Calculated properties

When intermetallic WPd<sub>2</sub>Pt<sub>6</sub> [Immm, #71] is calculated with DFT-r2SCAN, the density is 18.98 g/cm³, the mean distance to the nearest neighbour is 2.721 Å, the lattice constant a is 3.924 Å, the lattice constant b is 8.315 Å, the lattice constant c is 8.403 Å and the mean distance from Pt to its 12 nearest neighbours is 2.785 Å.
When Ba3SrTaNbO9 [P3m1] is calculated with DFT-PBEsol, the density is 6.570 g/cm³, the mean distance to the nearest neighbour is 2.160 Å, the lattice constant a is 5.906 Å, the lattice constant c is 7.677 Å, the mean distance from Nb to its 3 nearest neighbours is 1.885 Å and the mean distance from Ta to its 3 nearest neighbours is 1.906 Å.
When HfZrCl<sub>4</sub> (hafnium zirconium chloride) [Pm, #6] is calculated with rVV10, the density is 5.230 g/cm³, the mean distance to the nearest neighbour is 2.612 Å, the mean distance from Zr to its 6 nearest neighbours is 2.634 Å and the mean distance from Hf to its 6 nearest neighbours is 2.611 Å.
We ran DFT-r2SCAN on intermetallic Y<sub>2</sub>Cu<sub>3</sub>AlGa [Cm, #8] and found that its density is 6.130 g/cm³, its mean distance to the nearest neighbour is 2.601 Å, its lattice constant a is 10.42 Å, its lattice constant b is 4.123 Å, its lattice constant c is 6.449 Å and its β of the conventional cell is 114.6 °.
When Hf4TiW [Amm2] is calculated with DFT-r2SCAN, the density is 12.84 g/cm³, the mean distance to the nearest neighbour is 2.860 Å, the lattice constant a is 3.351 Å, the lattice constant b is 4.834 Å, the lattice constant c is 15.10 Å and the mean distance from Ti to its 12 nearest neighbours is 3.137 Å.
When MgBeGe<sub>2</sub>P<sub>3</sub>Sb [P1, #1] is calculated with DFT-r2SCAN, the density is 3.785 g/cm³, the mean distance to the nearest neighbour is 2.316 Å, the lattice constant a is 5.559 Å, the lattice constant b is 5.624 Å, the lattice constant c is 6.707 Å and the mean distance from Be to its 4 nearest neighbours is 2.289 Å.
We ran DFT-r2SCAN on intermetallic IrPb<sub>4</sub> [P4/nbm, #125] and found that its density is 12.67 g/cm³, its mean distance to the nearest neighbour is 2.879 Å, its lattice constant a is 6.666 Å, its lattice constant c is 6.021 Å and its mean distance from Pb to its 2 nearest neighbours is 2.879 Å.
We ran DFT-r2SCAN on In<sub>3</sub>Al<sub>3</sub>N<sub>5</sub>As [Cm, #8] and found that its density is 5.418 g/cm³, its mean distance to the nearest neighbour is 2.023 Å, its lattice constant a is 13.02 Å, its lattice constant b is 3.384 Å, its lattice constant c is 8.331 Å and its β of the conventional cell is 107.8 °.
We ran DFT-HSE06 on Cs<sub>6</sub>K<sub>4</sub>CuAgSb<sub>4</sub> [P2/m, #10] and found that its density is 4.007 g/cm³, its mean distance to the nearest neighbour is 3.311 Å, its lattice constant a is 10.41 Å, its lattice constant b is 6.289 Å, its lattice constant c is 10.89 Å and its β of the conventional cell is 110.5 °.
We ran DFT-HSE06 on CsK3NiO4 [Cm] and found that its density is 3.477 g/cm³, its mean distance to the nearest neighbour is 2.224 Å, its lattice constant a is 9.166 Å, its lattice constant b is 6.310 Å, its lattice constant c is 6.443 Å and its β of the conventional cell is 107.1 °.
We ran DFT-PBEsol on Pb4CdTeSSe3 [Pm] and found that its density is 8.057 g/cm³, its mean distance to the nearest neighbour is 2.948 Å, its lattice constant a is 7.419 Å, its lattice constant b is 4.276 Å, its lattice constant c is 17.56 Å and its β of the conventional cell is 98.19 °.
We ran DFT-r2SCAN on intermetallic Co<sub>3</sub>NiMn<sub>4</sub> [Im-3m, #229] and found that its density is 8.052 g/cm³, its mean distance to the nearest neighbour is 2.480 Å, its lattice constant a is 5.726 Å, its mean distance from Ni to its 8 nearest neighbours is 2.480 Å and its mean distance from Co to its 8 nearest neighbours is 2.480 Å.
We ran DFT-PBEsol on CdCo<sub>3</sub>O<sub>4</sub> (cadmium cobalt oxide) [Pm-3m, #221] (remark: not the ground state) and found that its density is 7.119 g/cm³, its mean distance to the nearest neighbour is 2.176 Å, its lattice constant a is 4.351 Å, its mean distance from Cd to its 6 nearest neighbours is 2.176 Å and its mean distance from Co to its 6 nearest neighbours is 2.176 Å.
When HfCl<sub>2</sub> (hafnium dichloride) [Cm, #8] is calculated with rVV10, the density is 6.443 g/cm³, the mean distance to the nearest neighbour is 2.615 Å and the mean distance from Hf to its 6 nearest neighbours is 2.616 Å.
We ran DFT-r2SCAN on intermetallic AlTaNbW<sub>5</sub> [Pm, #6] and found that its density is 15.57 g/cm³, its mean distance to the nearest neighbour is 2.734 Å, its lattice constant a is 5.513 Å, its lattice constant b is 4.503 Å, its lattice constant c is 5.522 Å and its β of the conventional cell is 108.3 °.
We ran DFT-HSE06 on Cs<sub>4</sub>Na<sub>4</sub>Tl<sub>4</sub>BiSb<sub>3</sub> [R3m, #160] and found that its density is 5.123 g/cm³, its mean distance to the nearest neighbour is 3.331 Å, its lattice constant a is 10.49 Å, its lattice constant c is 20.56 Å, its mean distance from Bi to its 6 nearest neighbours is 3.237 Å and its mean distance from Sb to its 6 nearest neighbours is 3.192 Å.
When ZrTi<sub>5</sub>Co<sub>4</sub>Si<sub>6</sub> (zirconium titanium cobalt silicide) [Amm2, #38] is calculated with DFT-r2SCAN, the density is 5.544 g/cm³, the mean distance to the nearest neighbour is 2.379 Å, the lattice constant a is 12.33 Å, the lattice constant b is 3.663 Å, the lattice constant c is 9.748 Å and the mean distance from Zr to its 15 nearest neighbours is 2.990 Å.
When Zr<sub>3</sub>Ni<sub>4</sub>As<sub>2</sub>Sb<sub>2</sub> [I-42m, #121] is calculated with DFT-HSE06, the density is 7.345 g/cm³, the mean distance to the nearest neighbour is 2.518 Å, the lattice constant a is 5.971 Å, the lattice constant c is 11.44 Å and the mean distance from As to its 8 nearest neighbours is 2.725 Å.
We ran DFT-HSE06 on Y<sub>3</sub>BiO<sub>4</sub>Se<sub>2</sub> [Amm2, #38] and found that its density is 6.543 g/cm³, its mean distance to the nearest neighbour is 2.425 Å, its lattice constant a is 5.407 Å, its lattice constant b is 5.411 Å, its lattice constant c is 12.10 Å and its mean distance from Bi to its 4 nearest neighbours is 2.241 Å.
We ran DFT-PBEsol on LiBaBiICl<sub>5</sub> [P1, #1] and found that its density is 3.963 g/cm³, its mean distance to the nearest neighbour is 2.646 Å, its lattice constant a is 6.642 Å, its lattice constant b is 6.808 Å, its lattice constant c is 6.917 Å and its mean distance from Cl to its 3 nearest neighbours is 2.763 Å.
We ran DFT-r2SCAN on Mg<sub>4</sub>ZnSTe<sub>2</sub>Se<sub>2</sub> [P1, #1] and found that its density is 3.695 g/cm³, its mean distance to the nearest neighbour is 2.513 Å, its lattice constant a is 6.018 Å, its lattice constant b is 7.352 Å, its lattice constant c is 7.376 Å and its mean distance from Se to its 4 nearest neighbours is 2.561 Å.
When Zr2RuPtGe2 [Pmc21] is calculated with DFT-r2SCAN, the density is 10.19 g/cm³, the mean distance to the nearest neighbour is 2.608 Å, the lattice constant a is 4.033 Å, the lattice constant b is 7.582 Å, the lattice constant c is 6.646 Å and the mean distance from Ru to its 4 nearest neighbours is 2.492 Å.
When ScAlSe2Te [Imm2] is calculated with DFT-PBEsol, the density is 4.757 g/cm³, the mean distance to the nearest neighbour is 2.628 Å, the mean distance from Sc to its 6 nearest neighbours is 2.730 Å and the mean distance from Al to its 6 nearest neighbours is 2.648 Å.
When BaGe<sub>3</sub>TeSe<sub>3</sub> [Cm, #8] is calculated with DFT-PBEsol, the density is 5.621 g/cm³, the mean distance to the nearest neighbour is 2.640 Å, the lattice constant a is 8.934 Å, the lattice constant b is 8.117 Å, the lattice constant c is 12.46 Å and the β of the conventional cell is 109.7 °.
When CsCN<sub>5</sub>O<sub>2</sub> [Cc, #9] is calculated with DFT-HSE06, the density is 2.554 g/cm³, the mean distance to the nearest neighbour is 1.495 Å, the lattice constant a is 12.60 Å, the lattice constant b is 5.551 Å, the lattice constant c is 9.220 Å and the β of the conventional cell is 94.97 °.
When Cs2IrCl4I2 [I4/mmm] is calculated with DFT-r2SCAN, the density is 4.715 g/cm³, the mean distance to the nearest neighbour is 2.726 Å, the lattice constant a is 7.974 Å, the lattice constant c is 9.456 Å and the mean distance from I to its nearest neighbour is 2.660 Å.
We ran DFT-r2SCAN on HfScZr<sub>6</sub>Sb<sub>4</sub>P<sub>4</sub> [Cm, #8] and found that its density is 6.749 g/cm³, its mean distance to the nearest neighbour is 2.689 Å, its lattice constant a is 27.47 Å, its lattice constant b is 3.836 Å, its lattice constant c is 6.651 Å and its β of the conventional cell is 104.0 °.
When MnNi3Se6 [R-3] is calculated with DFT-PBEsol, the density is 6.993 g/cm³, the mean distance to the nearest neighbour is 2.383 Å, the lattice constant a is 6.170 Å, the lattice constant c is 15.23 Å, the mean distance from Ni to its 6 nearest neighbours is 2.411 Å and the mean distance from Mn to its 6 nearest neighbours is 2.424 Å.
We ran DFT-PBEsol on LiAuC<sub>2</sub> (lithium gold carbide) [P-6m2, #187] and found that its density is 5.984 g/cm³ and its mean distance to the nearest neighbour is 1.679 Å.
We ran DFT-HSE06 on Sr3SeTeS [C2/m] and found that its density is 4.348 g/cm³, its mean distance to the nearest neighbour is 3.124 Å, its lattice constant a is 23.25 Å, its lattice constant b is 4.480 Å, its lattice constant c is 7.809 Å and its β of the conventional cell is 109.6 °.
We ran DFT-r2SCAN on Zr<sub>2</sub>Ti<sub>2</sub>As<sub>4</sub>Te<sub>3</sub>Se [C2, #5] and found that its density is 6.798 g/cm³, its mean distance to the nearest neighbour is 2.730 Å, its lattice constant a is 6.446 Å, its lattice constant b is 13.10 Å, its lattice constant c is 6.448 Å and its β of the conventional cell is 111.1 °.
We ran DFT-r2SCAN on Mn<sub>5</sub>B<sub>2</sub>Ge [I4/mcm, #140] and found that its density is 7.136 g/cm³, its mean distance to the nearest neighbour is 2.151 Å, its lattice constant a is 5.648 Å, its lattice constant c is 10.77 Å and its mean distance from Ge to its 10 nearest neighbours is 2.501 Å.